Simulation summary

- CoMn4Ti5 [P4/mmm]: PET-OMat-S (machine-learned potential) (remark: without LO-TO splitting) top optical phonon 312 cm-1
- vacancy-ordered double perovskite cesium hexabromostannate: r2SCAN (remark: without LO-TO splitting) top optical phonon 207 cm-1; vs measured: highest zone-centre phonon 222 cm⁻¹ (298 K, nu3 (t1u) mode)
- AsCaCuF [P4/nmm]: PET-MAD-S 1.6 (machine-learned potential) (remark: without LO-TO splitting) top optical phonon 345 cm-1
- antifluorite magnesium germanide [Fm-3m], in the Mg2Si lattice: LDA (remark: without LO-TO splitting) top optical phonon 264 cm-1
- C13H6F4O4Se [P212121]: SevenNet-0+D3(BJ) (machine-learned potential) (remark: without LO-TO splitting) top optical phonon 3477 cm-1
- Mg2Y3 [P4/mmm]: MEAM (force field) (remark: without LO-TO splitting) top optical phonon 195 cm-1
- Ru4Ti3Zn [R-3m]: r2SCAN (remark: without LO-TO splitting) top optical phonon 289 cm-1
- N2Ni3 [R-3c]: PBEsol (remark: without LO-TO splitting) top optical phonon 511 cm-1
- AgO4VZn [I-4]: CHGNet 0.3.0 (machine-learned potential) (remark: without LO-TO splitting) top optical phonon 759 cm-1
- KScS2 [P63/mmc]: LDA (remark: without LO-TO splitting) top optical phonon 375 cm-1
- C2H2N2S2 [Pbca], at p = 3 GPa: r2SCAN+D3(BJ) (remark: doubtful: the cells may differ in a second way, such as a distortion that only some of them made, so their differences needn't come from the stated change; without LO-TO splitting) top optical phonon 3213 cm-1
- CoHf6Ir [I4/mmm]: MACE-MPA-0 (machine-learned potential) (remark: without LO-TO splitting) top optical phonon 129 cm-1
- GeIn3Sc4 [Pmm2]: MACE-MPA-0 (machine-learned potential) (remark: without LO-TO splitting) top optical phonon 199 cm-1
- AgHfTa [P4/nmm]: PBEsol (remark: without LO-TO splitting) top optical phonon 170 cm-1
- Al5Rh6Ti [Cmmm]: PET-OMat-S (machine-learned potential) (remark: without LO-TO splitting) top optical phonon 362 cm-1
- CoRu9 [P-6m2]: PET-OMat-S (machine-learned potential) (remark: without LO-TO splitting) top optical phonon 256 cm-1
- Al2N4ScY [I-4m2]: PET-MAD-S 1.6 (machine-learned potential) (remark: without LO-TO splitting) top optical phonon 679 cm-1
- Hf3PtSb2Zr3 [P-62m]: PET-MAD-S 1.6 (machine-learned potential) (remark: without LO-TO splitting) top optical phonon 185 cm-1
- Ca2ZrTiO6 [P4/mmm]: rigid-ion Morse (force field) (remark: without LO-TO splitting) top optical phonon 1045 cm-1
- Co3Ni3Pd2 [Pmmm]: EAM (force field) (remark: without LO-TO splitting) top optical phonon 279 cm-1
- Cr5Co [Cmmm]: r2SCAN (remark: doubtful; without LO-TO splitting) top optical phonon 299 cm-1
- ordered Sn0.5Ge0.2Si0.3 [Imm2]: MACE-MPA-0 (machine-learned potential) (remark: without LO-TO splitting) top optical phonon 353 cm-1
- Cs2F6LiN [Fm-3m], at p = 3 GPa: PBEsol (remark: without LO-TO splitting) top optical phonon 461 cm-1
- FeGa3Ir4La2 [P-4m2]: PET-OMat-S (machine-learned potential) (remark: not the ground state; without LO-TO splitting) top optical phonon 236 cm-1
- ordered ZnS0.125Se0.25Te0.625 [Pmm2]: PET-OMAD-S+D3(BJ) (machine-learned potential) (remark: without LO-TO splitting) top optical phonon 309 cm-1
- AgRhSe2 [R-3m]: LDA (remark: without LO-TO splitting) top optical phonon 229 cm-1
- ordered Mg0.25Hg0.25Zn0.5S0.75Se0.25 [Cm]: PET-OMat-S (machine-learned potential) (remark: without LO-TO splitting) top optical phonon 328 cm-1
- Ge2MoNi2Pd [P4mm]: MACE-MPA-0 (machine-learned potential) (remark: without LO-TO splitting) top optical phonon 262 cm-1
- Al5Cu2NiPt2 [Cm]: MACE-MPA-0 (machine-learned potential) (remark: without LO-TO splitting) top optical phonon 371 cm-1
- Cl6MnSn [P312]: r2SCAN (remark: not the ground state; without LO-TO splitting) top optical phonon 299 cm-1
- Ag2Bi4Mg2Sr3 [P-3m1]: PET-MAD-S 1.6 (machine-learned potential) (remark: without LO-TO splitting) top optical phonon 229 cm-1
- CH3Cl [P2_1/c]: rVV10 (remark: without LO-TO splitting) top optical phonon 3108 cm-1